Eu2O7Si2Zn [P-421m, no. 113] was studied in r2SCAN meta-GGA, where its site moments (Eu) equals 6.78 μB. CoISe [Pmmn, no. 59] was studied in r2SCAN+rVV10, where its site moments (Co) equals 0.22 μB and its site moments (Se) equals -0.06 μB.